InSb3Se2Te4 (Imm2, No. 44)
functional: PET-OMat-S (machine-learned potential)
remark: without LO-TO splitting
highest Γ-point phonon frequency: 143 1/cm

GeSeTe, nanosheet, under an in-plane biaxial strain of -1%
functional: PBEsol
remark: without LO-TO splitting
highest Γ-point phonon frequency: 259 1/cm

Fe-Co-Pd compound Fe3Co2Pd (P-3m1, No. 164)
functional: MACE-MPA-0 (machine-learned potential)
remark: without LO-TO splitting
highest Γ-point phonon frequency: 254 1/cm

Ta-W compound TaW7 (Immm, No. 71)
functional: PBEsol
remark: without LO-TO splitting
highest Γ-point phonon frequency: 222 1/cm

hafnium gold cadmium carbide Hf4AuCdC2 (P-6m2, No. 187)
functional: MACE-MPA-0 (machine-learned potential)
remark: without LO-TO splitting
highest Γ-point phonon frequency: 419 1/cm

Mn-Co-In compound Mn5CoIn6 (Immm, No. 71)
functional: SevenNet-0 (machine-learned potential)
remark: without LO-TO splitting
highest Γ-point phonon frequency: 234 1/cm

Pb4Au3SrBaAs (Pmm2, No. 25)
functional: SevenNet-0 (machine-learned potential)
remark: without LO-TO splitting
highest Γ-point phonon frequency: 110 1/cm

magnesium mercury zinc telluride Mg2HgZnTe4 (Cm, No. 8)
functional: PET-OMAD-S (machine-learned potential)
remark: without LO-TO splitting
highest Γ-point phonon frequency: 260 1/cm